Calculated properties

Crystal, System, Method, Remark, log₁₀ of the upper-bound high-pressure-limit rate coefficient in s⁻¹ at 200 °C, log₁₀ of the upper-bound high-pressure-limit rate coefficient in s⁻¹ at 300 °C, log₁₀ of the upper-bound high-pressure-limit rate coefficient in s⁻¹ at 400 °C
gas-phase reaction TaCl4(dmp) → TaCl4 + dmp, dmp: 3-dimethylaminopropyl, a collision-limit estimate on r2SCAN-D4//PBE0-D3(BJ), not checked against measurements, -9.2, -3.9, -0.1
gas-phase reaction ZrCl2(OiPr)2 → ZrCl2(OiPr) + OiPr, -, a collision-limit estimate on r2SCAN-D4//PBE0-D3(BJ), not checked against measurements, -31.7, -22.6, -16.2
the gas-phase reaction BPhCl2 → BCl2 + Ph, -, a collision-limit estimate on ωB97M-V//PBE0-D3(BJ), not checked against measurements, -36.2, -26.4, -19.6
gas-phase reaction SnCl4(NHMe2) → SnCl4 + HNMe2, -, a collision-limit estimate on PBE0-D3(BJ), not checked against measurements, 9.5, 11.0, 12.0
gas-phase reaction Ga(NMe2)2(OH) → Ga(NMe2)(OH) + NMe2, -, a collision-limit estimate on PBE0-D3(BJ), not checked against measurements, -11.9, -6.5, -2.6
gas-phase reaction [GaCl2(SH)]2 → 2 GaCl2(SH), -, a collision-limit estimate on r2SCAN-D4//PBE0-D3(BJ), not checked against measurements, 6.3, 8.7, 10.4
gas-phase reaction GaHCl2 → GaCl2 + H, -, a collision-limit estimate on PBE0-D3(BJ), not checked against measurements, -17.6, -11.6, -7.4
gas-phase reaction NiBr → Ni + Br, -, a collision-limit estimate on r2SCAN-D4//PBE0-D3(BJ), not checked against measurements; a ground state's spin is unsure, -20.7, -14.5, -10.2
gas-phase reaction MgCl → Mg + Cl, -, a collision-limit estimate on CCSD(T)//PBE0-D3(BJ), not checked against measurements, -19.5, -13.6, -9.5
the gas-phase reaction [InEtCl2]2 → 2 InEtCl2, -, a collision-limit estimate on ωB97M(2)//PBE0-D3(BJ), not checked against measurements, 4.5, 7.2, 9.1
gas-phase reaction SnH2(NH2Me) → SnH2 + MeNH2, -, a collision-limit estimate on ωB97M-V//PBE0-D3(BJ), not checked against measurements, 6.6, 8.4, 9.6
gas-phase reaction Ge(iPr)Cl3 → GeCl3 + iPr, -, a collision-limit estimate on ωB97M-V//PBE0-D3(BJ), not checked against measurements, -13.8, -7.9, -3.8